DFT results

We ran r²SCAN on gamma-MnS [P63mc] and found that its vibrational free energy F<sub>vib</sub> at T = 50 K is 37 meV/atom, its vibrational free energy F<sub>vib</sub> at T = 100 K is 33 meV/atom, its vibrational free energy F<sub>vib</sub> at T = 200 K is 16 meV/atom, its vibrational free energy F<sub>vib</sub> at T = 298 K is -12 meV/atom, its vibrational free energy F<sub>vib</sub> at T = 600 K is -138 meV/atom and its vibrational free energy F<sub>vib</sub> at T = 1000 K is -363 meV/atom.
We ran r²SCAN on BaGe<sub>2</sub>Rh<sub>2</sub> [I4/mmm, No. 139] and found that its vibrational free energy F<sub>vib</sub> at T = 50 K is 28 meV/atom, its vibrational free energy F<sub>vib</sub> at T = 100 K is 24 meV/atom, its vibrational free energy F<sub>vib</sub> at T = 200 K is 3 meV/atom, its vibrational free energy F<sub>vib</sub> at T = 298 K is -29 meV/atom, its vibrational free energy F<sub>vib</sub> at T = 600 K is -170 meV/atom and its vibrational free energy F<sub>vib</sub> at T = 1000 K is -416 meV/atom.
When Al<sub>3</sub>Fe [P4<sub>2</sub>/mnm, No. 136] is calculated with r²SCAN, the vibrational free energy F<sub>vib</sub> at T = 50 K is 52 meV/atom, the vibrational free energy F<sub>vib</sub> at T = 100 K is 51 meV/atom, the vibrational free energy F<sub>vib</sub> at T = 200 K is 41 meV/atom, the vibrational free energy F<sub>vib</sub> at T = 298 K is 23 meV/atom, the vibrational free energy F<sub>vib</sub> at T = 600 K is -72 meV/atom and the vibrational free energy F<sub>vib</sub> at T = 1000 K is -255 meV/atom.
When BaGd2PdO5 [P4/mbm] is calculated with r²SCAN, the vibrational free energy F<sub>vib</sub> at T = 50 K is 50 meV/atom, the vibrational free energy F<sub>vib</sub> at T = 100 K is 47 meV/atom, the vibrational free energy F<sub>vib</sub> at T = 200 K is 34 meV/atom, the vibrational free energy F<sub>vib</sub> at T = 298 K is 11 meV/atom, the vibrational free energy F<sub>vib</sub> at T = 600 K is -98 meV/atom and the vibrational free energy F<sub>vib</sub> at T = 1000 K is -300 meV/atom.
We ran r2SCAN+U on CoCuO<sub>2</sub> delafossite and found that its vibrational free energy F<sub>vib</sub> at T = 50 K is 77 meV/atom, its vibrational free energy F<sub>vib</sub> at T = 100 K is 76 meV/atom, its vibrational free energy F<sub>vib</sub> at T = 200 K is 68 meV/atom, its vibrational free energy F<sub>vib</sub> at T = 298 K is 55 meV/atom, its vibrational free energy F<sub>vib</sub> at T = 600 K is -22 meV/atom and its vibrational free energy F<sub>vib</sub> at T = 1000 K is -176 meV/atom.
When ErFNaO<sub>4</sub>P [C2/m, No. 12] is calculated with r²SCAN, the vibrational free energy F<sub>vib</sub> at T = 50 K is 76 meV/atom, the vibrational free energy F<sub>vib</sub> at T = 100 K is 74 meV/atom, the vibrational free energy F<sub>vib</sub> at T = 200 K is 64 meV/atom, the vibrational free energy F<sub>vib</sub> at T = 298 K is 46 meV/atom, the vibrational free energy F<sub>vib</sub> at T = 600 K is -41 meV/atom and the vibrational free energy F<sub>vib</sub> at T = 1000 K is -211 meV/atom.
We ran r²SCAN on Ga<sub>6</sub>MnSm<sub>2</sub> [Fm-3m, No. 225] and found that its vibrational free energy F<sub>vib</sub> at T = 50 K is 27 meV/atom, its vibrational free energy F<sub>vib</sub> at T = 100 K is 23 meV/atom, its vibrational free energy F<sub>vib</sub> at T = 200 K is 2 meV/atom, its vibrational free energy F<sub>vib</sub> at T = 298 K is -30 meV/atom, its vibrational free energy F<sub>vib</sub> at T = 600 K is -172 meV/atom and its vibrational free energy F<sub>vib</sub> at T = 1000 K is -420 meV/atom.
When half-Heusler TiPdSn [F-43m] is calculated with r²SCAN, the vibrational free energy F<sub>vib</sub> at T = 50 K is 31 meV/atom, the vibrational free energy F<sub>vib</sub> at T = 100 K is 28 meV/atom, the vibrational free energy F<sub>vib</sub> at T = 200 K is 10 meV/atom, the vibrational free energy F<sub>vib</sub> at T = 298 K is -19 meV/atom, the vibrational free energy F<sub>vib</sub> at T = 600 K is -150 meV/atom and the vibrational free energy F<sub>vib</sub> at T = 1000 K is -383 meV/atom.